DFT results

At the DFT-PBEsol level, tetragonal Ti₂Pt₂PbSi (P4̄m2, No. 115) shows an elastic constant C13 of 126.9 GPa, an elastic constant C33 of 215.8 GPa, an elastic constant C44 of 69.03 GPa, a Poisson's ratio (Hill average) of 0.331, a longitudinal speed of sound in a polycrystal of 4.671 km/s and a transverse speed of sound in a polycrystal of 2.345 km/s.
At the r²SCAN-L level, hexagonal Sc₄InSiC₂ (P6̄m2, No. 187) shows a formation energy of -0.65 eV per atom.
According to AM05+U, Mg2ZrO4 (Imma) has a computed smallest direct gap of 3.852 eV.
At the DFT-r2SCAN level, triclinic Cs₂Au₂HfSe₃S (P1, No. 1) shows a lowest optical phonon at the zone centre (negative if imaginary) of 15.42 cm⁻¹, a mean electronic relative permittivity of 5.510 and a long-wavelength refractive index (mean over directions) of 2.347.
Measurements on unstrained MoC (NaCl type, Fm-3m) find a band gap of 0 eV (a metal, no gap). At the HSE03 level, gamma-molybdenum monocarbide (P6̄m2, No. 187) ((0001) in-plane biaxial strain of +2%) shows a computed band gap of 0.00 eV.
At the PET-OMat-S (machine-learned potential) level, HfNbInAl (P4mm) shows a volume of 19.2 Å³ per atom.
According to PBE0-1/3, orthorhombic Sn₃Si₂Ge (Imm2, No. 44) has a bulk modulus of 67 GPa.
At the DFT-HSE06 level, tetragonal hafnium oxide (P4₂/nmc, No. 137) (sheared by +5.4% between the [001] and [110] axes) shows a mean distance to the nearest neighbour of 2.055 Å, a shortest distance from O to its first shell of neighbours of 2.055 Å and a longest distance from O to its first shell of neighbours of 2.068 Å.